BiAl3Te6 [C2] was studied in the learned potential PET-MAD, at its own relaxed structure and not DFT's, where its volume after relaxation with a machine learning potential equals 33.96 Å^3/atom, its formation energy from a machine learning potential at its own optimized geometries equals -0.439 eV per atom and its MLIP energy above competing phases (MLIP-relaxed structures) equals 67 meV/atom.
the rhombohedral CaTlInSb2(0001) surface [R-3m, rhombohedral] was studied in r2SCAN+rVV10, where its WF equals 3.9 eV.
Within r2SCAN+rVV10, ZnSbCl7 [P-1] is found to have a V/N of 25 Å^3/atom.
orthorhombic Hf2TiN4 [Cmc21, orthorhombic] was studied in r2SCAN meta-GGA, where its enthalpy of formation equals -1.8 eV per atom.
triclinic IrP2O5 [P1, triclinic] was studied in r2SCAN+rVV10, where its enthalpy of formation equals -1.8 eV per atom.
Within BEEF-vdW against the same mixture relaxed again, orthorhombic Ir3Pt2P2 [Cmcm, orthorhombic] (compare: mixture) is found to have a formation energy from competing phases (BEEF-vdW) of 1 meV/atom.
The (10-10) surface of ScNi3H [P63/mmc] (no spin) was studied in r2SCAN meta-GGA, where its surface formation energy equals 1.8 J m⁻².
C15 ScIr2 [Fd-3m] was studied in r2SCAN meta-GGA, where its shear modulus equals 107 GPa and its elastic modulus (E) equals 279 GPa.
Within r2SCAN meta-GGA, orthorhombic LaYC2 [Pmn21, orthorhombic] (remark: the magnetic order is undecided) is found to have a largest atomic magnetic moment of 0.02 Bohr magnetons, a magnetization of 0.02 T and a magnitude of the spin polarization at the Fermi level of 15 %.
HfTiF7 [Amm2] was studied in r2SCAN+U, where its largest atomic magnetic moment equals 0.74 Bohr magnetons, its magnetization equals 0.00 T and its energetic preference for ferromagnetism over the lowest-lying alternative ordering equals -10.4 meV per magnetic atom.
Within HSE06 hybrid DFT, tetragonal TiTcO4 [I41md, tetragonal] is found to have a calculated electronic band gap of 1.8 eV.
orthorhombic YCoRu [Imma, orthorhombic] was studied in r2SCAN meta-GGA, where its largest atomic magnetic moment equals 1.67 Bohr magnetons, its magnetization equals 0.00 T, its magnitude of the spin polarization at the Fermi level equals 0.00 % and its energetic preference for ferromagnetism over the lowest-lying alternative ordering equals -19 meV per magnetic atom.
monoclinic Ga2TeF4 [P21/m, monoclinic] was studied in r2SCAN+rVV10, where its V/N equals 20 Å^3/atom.
tetragonal SrNbWO6 [P42/mmc, tetragonal] was studied in r2SCAN meta-GGA, where its V/N equals 13 Å^3/atom.
Within r2SCAN+rVV10, Cr6Se2S7 [Cc] is found to have a shear modulus of 52 GPa and an elastic modulus (E) of 131 GPa.
Within r2SCAN meta-GGA, monoclinic SrCu2RhN3 [Pm, monoclinic] (remark: the magnetic order is undecided) is found to have a magnetic moment per atom of 0.0 μB/atom.